DFT results

When an H atom (neighbours In at 1.80 Å (which has 4 O), In at 1.82 Å (5 O); nearest O at 2.53 and 2.58 Å; H at 2.25 Å) at an O vacancy holding two H (charge 0; as two H on metals; the missing O was bonded to 4 In; nearest metals In at 2.1 Å, In at 2.2 Å, In at 2.2 Å, In at 2.3 Å and Zn at 3.5 Å) in a-InZnO (In:Zn = 1:1) is calculated with LAK on r2SCAN geometries (remark: such values missed their lab check, which had only other elements; a learned potential made the glass), the ²H QCC (C_Q) is 0.094 MHz and the asymmetry η_Q of the quadrupole coupling tensor is 0.01.